- Ru(cymene)(chd)/purge/HCOOH/purge sequence for thermal ALD of Ru on Ru(10-11), doses: 10 Pa for 2 s then 100 Pa for 10 s, with 5 s purges, chd: 1,3-cyclohexadiene, cymene: p-cymene: a mean-field microkinetic model on r2SCAN+rVV10//rev-vdW-DF2 (worse than guessing on published processes) (remark: this model missed its lab check; the model has no sink for the precursor's carbon, so any that stays limits growth; self-limited growth) net Ru loading per cycle at T = 400 °C 1.2 atoms/nm²